First-principles data

InNbO4 in P2/c; SevenNet-0 (machine-learned potential); shear modulus (Hill average) 51.55 GPa; Young's modulus (Hill average) 139.0 GPa; Poisson's ratio (Hill average) 0.349; longitudinal speed of sound in a polycrystal 6.105 km/s; transverse speed of sound in a polycrystal 2.943 km/s; elastic Debye temperature 422.9 K
tetragonal Cs5AuBr4 in #139; MACE-MPA-0 (machine-learned potential); shear modulus (Hill average) 3.86 GPa; Young's modulus (Hill average) 10.10 GPa; elastic constant C11 13.73 GPa; elastic constant C12 9.21 GPa; elastic constant C13 3.38 GPa; elastic constant C33 20.54 GPa
orthorhombic Hf2ZrRu3Co3Al3 in #44; PET-OMat-S (machine-learned potential); shear modulus (Hill average) 91.49 GPa; Young's modulus (Hill average) 235.2 GPa; highest zone-centre vibration of the computed cell 314.8 cm⁻¹; energy of mixing from HfRuCoAl and ZrRuCoAl in the F-43m structure 0.213 meV/atom; Poisson's ratio (Hill average) 0.286; longitudinal speed of sound in a polycrystal 5.643 km/s
orthorhombic CdHg3S2TeSe in #38; PBEsol; shear modulus (Hill average) 13.97 GPa; Young's modulus (Hill average) 38.49 GPa; highest zone-centre vibration of the computed cell 261.0 cm⁻¹; energy of mixing from CdHg3S2Te2 and CdHg3S2Se2 in the Amm2 structure 9.876 meV/atom; Poisson's ratio (Hill average) 0.377; longitudinal speed of sound in a polycrystal 3.134 km/s
rhombohedral MgBiO3 in #146; MACE-MPA-0 (machine-learned potential); shear modulus (Hill average) 51.50 GPa; Young's modulus (Hill average) 133.8 GPa; elastic constant C11 204.6 GPa; elastic constant C12 98.67 GPa; elastic constant C13 67.70 GPa; elastic constant C33 146.5 GPa
tetragonal BaPd2InAl in #129; PBEsol; shear modulus (Hill average) 18.02 GPa; Young's modulus (Hill average) 50.08 GPa; elastic constant C11 104.8 GPa; elastic constant C12 56.15 GPa; elastic constant C13 62.77 GPa; elastic constant C33 106.1 GPa
hexagonal Ti4SiN3 in #194; PET-MAD-S 1.6 (machine-learned potential); shear modulus (Hill average) 131.3 GPa; Young's modulus (Hill average) 324.4 GPa; elastic constant C11 347.6 GPa; elastic constant C12 107.0 GPa; elastic constant C13 145.9 GPa; elastic constant C33 351.9 GPa
cubic MgYPt2 in #225; SevenNet-l3i5 (machine-learned potential); shear modulus (Hill average) 10.66 GPa; Young's modulus (Hill average) 31.06 GPa; elastic constant C11 128.0 GPa; elastic constant C12 117.2 GPa; elastic constant C44 16.72 GPa; Poisson's ratio (Hill average) 0.457
triclinic Cu4Zn2Ge2S4TeSe3 in #1; PET-OMAD-S (machine-learned potential); shear modulus (Hill average) 28.66 GPa; Young's modulus (Hill average) 75.74 GPa; highest zone-centre vibration of the computed cell 352.2 cm⁻¹; energy of mixing from Cu2ZnGeS2Te2 and Cu2ZnGeS2Se2 in the C2 structure 5.505 meV/atom; Poisson's ratio (Hill average) 0.322; longitudinal speed of sound in a polycrystal 4.559 km/s
trigonal K3H2Cl in #164; HSE06; shear modulus (Hill average) 9.69 GPa; Young's modulus (Hill average) 23.76 GPa; elastic constant C11 26.11 GPa; elastic constant C12 8.54 GPa; elastic constant C13 8.59 GPa; elastic constant C33 26.63 GPa
BeZn2Se3 in P3m1; HSE06; shear modulus (Hill average) 34.13 GPa; Young's modulus (Hill average) 87.51 GPa; elastic constant C11 115.0 GPa; elastic constant C12 43.18 GPa; elastic constant C13 37.52 GPa; elastic constant C33 136.8 GPa
monoclinic Sc2NO in #15; SevenNet-l3i5 (machine-learned potential); shear modulus (Hill average) 100.7 GPa; Young's modulus (Hill average) 255.7 GPa; Poisson's ratio (Hill average) 0.269; longitudinal speed of sound in a polycrystal 8.512 km/s; transverse speed of sound in a polycrystal 4.783 km/s; elastic Debye temperature 706.0 K
trigonal Au4In3Sn3 in #156; PET-OMat-S (machine-learned potential); shear modulus (Hill average) 17.78 GPa; Young's modulus (Hill average) 48.58 GPa; elastic constant C11 76.02 GPa; elastic constant C12 49.07 GPa; elastic constant C13 47.37 GPa; elastic constant C33 113.7 GPa
orthorhombic MgZnGa2Al2O8 in #44; PBEsol; shear modulus (Hill average) 90.66 GPa; Young's modulus (Hill average) 234.5 GPa; highest zone-centre vibration of the computed cell 712.7 cm⁻¹; energy of mixing from ZnGaAlO4 and MgGaAlO4 in the Imma structure -1.787 meV/atom; Poisson's ratio (Hill average) 0.293; longitudinal speed of sound in a polycrystal 7.962 km/s
rhombohedral Y7CoI12 in #148; PBEsol; shear modulus (Hill average) 12.34 GPa; Young's modulus (Hill average) 29.73 GPa; elastic constant C11 39.40 GPa; elastic constant C12 11.24 GPa
Sr3Au2Sn2 in C2/m; PET-OMat-S (machine-learned potential); shear modulus (Hill average) 17.90 GPa; Young's modulus (Hill average) 46.37 GPa; Poisson's ratio (Hill average) 0.295; longitudinal speed of sound in a polycrystal 3.024 km/s; transverse speed of sound in a polycrystal 1.630 km/s; elastic Debye temperature 171.6 K
trigonal Pt2NiCuAl6 in #156; SevenNet-0 (machine-learned potential); shear modulus (Hill average) 33.84 GPa; Young's modulus (Hill average) 93.58 GPa; elastic constant C11 183.5 GPa; elastic constant C12 116.0 GPa; elastic constant C13 96.65 GPa; elastic constant C33 210.6 GPa
monoclinic PtNi2Cu3 in #8; EAM (force field); shear modulus (Hill average) 65.60 GPa; Young's modulus (Hill average) 174.0 GPa; Poisson's ratio (Hill average) 0.326; longitudinal speed of sound in a polycrystal 4.594 km/s; transverse speed of sound in a polycrystal 2.333 km/s; elastic Debye temperature 344.3 K
monoclinic Al4PAsSb2 in #8; MACE-MPA-0 (machine-learned potential); shear modulus (Hill average) 30.49 GPa; Young's modulus (Hill average) 79.22 GPa; Poisson's ratio (Hill average) 0.299; Vickers hardness (empirical estimate) 4.604 GPa; longitudinal speed of sound in a polycrystal 5.342 km/s; transverse speed of sound in a polycrystal 2.860 km/s
orthorhombic Fr2Cs2CuBr3 in #65; PET-MAD-S 1.6 (machine-learned potential); shear modulus (Hill average) 5.21 GPa; Young's modulus (Hill average) 13.31 GPa; highest zone-centre vibration of the computed cell 79.30 cm⁻¹; energy of mixing from Fr4CuBr3 and Cs4CuBr3 in the Cmmm structure -12.77 meV/atom; Poisson's ratio (Hill average) 0.278; longitudinal speed of sound in a polycrystal 1.978 km/s
rhombohedral La3AlS6 in #146; r2SCAN; shear modulus (Hill average) 21.88 GPa; Young's modulus (Hill average) 58.59 GPa; energy of mixing from La2S3 and Al2S3 in the R-3c structure 75.77 meV/atom; Poisson's ratio (Hill average) 0.339; longitudinal speed of sound in a polycrystal 4.659 km/s; transverse speed of sound in a polycrystal 2.300 km/s
In5Ga3Se5S3 in P3m1; PET-OMat-S+D3(BJ) (machine-learned potential); shear modulus (Hill average) 15.60 GPa; Young's modulus (Hill average) 39.69 GPa; elastic constant C11 72.91 GPa; elastic constant C12 22.22 GPa; elastic constant C13 10.93 GPa; elastic constant C33 41.38 GPa
PdPt5Sn8 in P2/m; MACE-MPA-0 (machine-learned potential); shear modulus (Hill average) 27.58 GPa; Young's modulus (Hill average) 75.65 GPa; highest zone-centre vibration of the computed cell 176.7 cm⁻¹; energy of mixing from Pt3Sn4 and Pd3Sn4 in the R-3m structure -7.519 meV/atom; Poisson's ratio (Hill average) 0.371; longitudinal speed of sound in a polycrystal 3.497 km/s
hexagonal Sc3Rh2In3 in #189; PET-OMAD-S (machine-learned potential); shear modulus (Hill average) 50.55 GPa; Young's modulus (Hill average) 129.4 GPa; elastic constant C11 174.0 GPa; elastic constant C12 73.06 GPa; elastic constant C13 68.40 GPa; elastic constant C33 124.9 GPa
BeZn3S4 in P-43m; PET-MAD-S 1.6 (machine-learned potential); shear modulus (Hill average) 42.38 GPa; Young's modulus (Hill average) 107.9 GPa; elastic constant C11 115.3 GPa; elastic constant C12 61.08 GPa; elastic constant C44 57.15 GPa; highest zone-centre vibration of the computed cell 509.6 cm⁻¹
orthorhombic Ca3TaN3 in #63; PET-MAD-S 1.6 (machine-learned potential); shear modulus (Hill average) 49.73 GPa; Young's modulus (Hill average) 124.5 GPa; Poisson's ratio (Hill average) 0.251; longitudinal speed of sound in a polycrystal 5.566 km/s; transverse speed of sound in a polycrystal 3.208 km/s; elastic Debye temperature 413.7 K
CdSnO3 in R3c; SevenNet-0 (machine-learned potential); shear modulus (Hill average) 62.88 GPa; Young's modulus (Hill average) 165.2 GPa; elastic constant C11 267.5 GPa; elastic constant C12 136.2 GPa; elastic constant C13 100.3 GPa; elastic constant C33 172.7 GPa
MgZn6O7 in R3m; PBEsol; shear modulus (Hill average) 40.56 GPa; Young's modulus (Hill average) 111.0 GPa; elastic constant C11 214.7 GPa; elastic constant C12 113.1 GPa
rhombohedral Mg3HgTeSe3 in #160; HSE06; shear modulus (Hill average) 16.12 GPa; Young's modulus (Hill average) 43.30 GPa; energy of mixing from Mg3HgTe4 and Mg3HgSe4 in the P-43m structure 13.33 meV/atom; Poisson's ratio (Hill average) 0.343; longitudinal speed of sound in a polycrystal 3.822 km/s; transverse speed of sound in a polycrystal 1.868 km/s
Ca4Rh2Zn3 in C2/m; PET-OMat-S (machine-learned potential); shear modulus (Hill average) 21.06 GPa; Young's modulus (Hill average) 53.79 GPa; Poisson's ratio (Hill average) 0.277; longitudinal speed of sound in a polycrystal 3.960 km/s; transverse speed of sound in a polycrystal 2.200 km/s; elastic Debye temperature 253.5 K
monoclinic LaSbP2 in #8; SevenNet-0 (machine-learned potential); shear modulus (Hill average) 21.32 GPa; Young's modulus (Hill average) 57.39 GPa; Poisson's ratio (Hill average) 0.346; longitudinal speed of sound in a polycrystal 4.081 km/s; transverse speed of sound in a polycrystal 1.981 km/s; elastic Debye temperature 227.7 K
rhombohedral Co3Ni2 in #166; EAM (force field); shear modulus (Hill average) 70.06 GPa; Young's modulus (Hill average) 185.8 GPa; elastic constant C11 300.7 GPa; elastic constant C12 129.4 GPa; elastic constant C13 104.6 GPa; elastic constant C33 323.0 GPa